Computed values

formula; system; functional; remark; result
W(110) (clean surface); "reaction C2F3O* → CF3* + CO* at a full inhibitor layer of CF3COOH (bound by CF3COOH → C2OF3* + O* + ½ H2; 3.4 per nm²), 1.48 nm² cell"; transition-state theory on optB88-vdW//r2SCAN+rVV10; "r2SCAN+rVV10 missed its lab check on layers' densities and losses; the products may lie far above their lowest places; with estimated vibrations"; decadic logarithm of the reverse reaction rate constant, k in s⁻¹, at 250 °C 6.1
clean TiN(100); "reaction [C4H9S]* + AlH3(NMe3) → H* + [C4H9S]AlH2(NMe3) (AlH3(NMe3) = trihydrido(trimethylamine)aluminium) at a full inhibitor layer of butanethiol (bound by BuSH → C4H9S* + ½ H2; 5.6 per nm²), 1.78 nm² cell, gas at 10 Pa"; transition-state theory on optB88-vdW//r2SCAN+rVV10; "not checked against measurements; a higher saddle may lie on the way; from a constrained structure, not a true saddle; other bonds change too; the reference layer relaxed to a lower form; the top is only an upper limit; the top may be a constrained point on the way into the layer; with estimated vibrations"; decadic logarithm of the reverse reaction rate constant, k in s⁻¹, at 250 °C 5.2
Co(0001) (clean surface); "reaction CoCp2 → C10H9Co* + H* (by C-H scission; CoCp2 = bis(cyclopentadienyl)cobalt) at a full inhibitor layer of acetic acid (bound by AcOH → C2H3O2* + ½ H2; 6.8 per nm²), less one molecule per cell,, 1.47 nm² cell, gas at 10 Pa"; transition-state theory on r2SCAN+rVV10; "not checked against measurements; the inhibitors move aside, over an unknown barrier; with estimated vibrations"; "decadic logarithm of the reverse reaction rate constant, k in s⁻¹, at 250 °C 7.8; log10 of the probability of reaction per gas-surface collision at 250 °C -12.2"
bare Cu(111); "reaction [C5HF6O2]* + HfCl4 → Cl* + [C5HF6O2]HfCl3* at a full inhibitor layer of hexafluoroacetylacetone (enol) (bound by Hhfac → C5HO2F6* + ½ H2; 2.7 per nm²), 1.48 nm² cell, gas at 10 Pa"; transition-state theory on optB88-vdW//r2SCAN+rVV10; "not checked against measurements; a higher saddle may lie on the way; a product has no bond to the surface, and might desorb; from a constrained structure, not a true saddle; the top may be a constrained point on the way into the layer; with estimated vibrations"; decadic logarithm of the reverse reaction rate constant, k in s⁻¹, at 250 °C -2.8
bare Mo(110); "reaction MoO2Cl2 → MoO2Cl2* (between the inhibitors) at a full inhibitor layer of octylphosphonic acid (bound by OctPO3H2 → PC8H18O3* + ½ H2; 5.9 per nm²), less one molecule per cell,, 1.54 nm² cell, gas at 10 Pa"; transition-state theory on optB88-vdW//r2SCAN+rVV10; "not checked against measurements; a product has no bond to the surface, and might desorb; from a constrained structure, not a true saddle; other bonds change too; the reference layer relaxed to a lower form; the top may be a constrained point on the way into the layer; with estimated vibrations"; decadic logarithm of the reverse reaction rate constant, k in s⁻¹, at 400 °C -8.5
amorphous HfO2 with 6.7 OH per nm²; "reaction Hf(NEtMe)4 → HfC12H32N4(H)* (in which the surface's O-H bond parts, with what it took from the surface in brackets; Hf(NEtMe)4 = tetrakis(ethylmethylamido)hafnium) at a full inhibitor layer of trimethoxy(propyl)silane (bound by Si(nPr)(OMe)3 + H* → SiC5H13O2* + CH4O; 2.5 per nm²), 1.19 nm² cell, gas at 10 Pa"; transition-state theory on optB88-vdW//r2SCAN+rVV10; "not checked against measurements; an unconfirmed saddle; one patch of a glass that a learned potential made; other bonds change too; with estimated vibrations"; decadic logarithm of the reverse reaction rate constant, k in s⁻¹, at 250 °C 1.5
Ru(0001) (clean surface); "reaction [C4H10O3Si]H* + Hf(NMe2)4 → [C4H10O3Si]Hf(NMe2)3* + HNMe2 (Hf(NMe2)4 = tetrakis(dimethylamido)hafnium) at a full inhibitor layer of butyltrihydroxysilane (bound by Si(nBu)(OH)3 → SiC4H11O3* + ½ H2; 5.1 per nm²), less one molecule per cell,, 1.57 nm² cell, gas at 10 Pa"; transition-state theory on r2SCAN+rVV10; "not checked against measurements; a product has no bond to the surface, and might desorb; the reference layer relaxed to a lower form; with estimated vibrations"; decadic logarithm of the reverse reaction rate constant, k in s⁻¹, at 250 °C 3.2
amorphous Al2O3 surface with an OH density of 7.2 nm⁻²; reaction O-H* + SiH4 → O-SiH3* + H2, 1.11 nm² cell, gas at 10 Pa; transition-state theory on optB88-vdW//r2SCAN+rVV10; "r2SCAN+rVV10 missed its lab check on sticking probabilities; a higher saddle may lie on the way; an unconfirmed saddle; an upper limit; from a constrained structure, not a true saddle; one patch of a glass that a learned potential made; other bonds change too; the slab has a lower form"; "decadic logarithm of the reverse reaction rate constant, k in s⁻¹, at 250 °C -0.1; log10 of the probability of reaction per gas-surface collision at 250 °C -6.9"
amorphous MoO3 with an OH density of 4.1 nm⁻², as a model of native Mo oxide; "reaction RuCp2 → C10H9Ru* + H* (by C-H scission, and then H2O leaves to the gas, taking the surface's OH with it; RuCp2 = bis(cyclopentadienyl)ruthenium), 1.46 nm² cell, gas at 10 Pa"; transition-state theory on optB88-vdW//r2SCAN+rVV10; "r2SCAN+rVV10 missed its lab check on sticking probabilities; a lower path may exist; a spin crossing wasn't calculated; a structure isn't fully relaxed; from a constrained structure, not a true saddle; its electronic state is in doubt; one patch of a glass that a learned potential made; the path was followed in a higher electronic state; with estimated vibrations"; "decadic logarithm of the reverse reaction rate constant, k in s⁻¹, at 250 °C 0.3; log10 of the probability of reaction per gas-surface collision at 250 °C -7.8"
amorphous SiO2 with 4.1 OH per nm², carrying the product of O-H* + Ru(cymene)(chd) → O-Ru(cymene)(chd·H)*; reaction Ru(cymene)(chd·H)* + H2 → Ru(chd·H)(H2)* + cymene (with further changes of bonds), 1.45 nm² cell, gas at 10 Pa; transition-state theory on ωB97M-V//r2SCAN+rVV10; "not checked against measurements; a lower path may exist; one patch of a glass that a learned potential made; other bonds change too; the precursor's own reaction is doubtful; the saddle covers only part of the step; the slab has a lower form; with estimated vibrations"; decadic logarithm of the reverse reaction rate constant, k in s⁻¹, at 250 °C 8.6